We ran r2SCAN+rVV10 on a free-standing (001) slab of monoclinic (P21/c) ZrO2 with 6 cation layers (pristine surface, (1×2) cell) (remark: not checked against measurements) and found that its average bond length d_avg of surface O coordinated to 2 metal atoms is 1.98 Å, its mean Bader charge qB of μ_2-O at the surface is -1.24 e, its average bond length d_avg of surface O coordinated to 3 metal atoms is 2.12 Å, its mean Bader charge qB of μ_3-O at the surface is -1.33 e, its average bond length d_avg of surface O coordinated to 4 metal atoms is 2.25 Å and its mean Bader charge qB of μ_4-O at the surface is -1.39 e.